In3Au2Sb3P2 (C2/m) by DFT-r2SCAN (remark: doubtful: the cell and its end members may not have kept one structure) => enthalpy of mixing ΔH_mix from the C2/m end members In3Au2Sb5 and In3Au2P5 2.363 meV atom⁻¹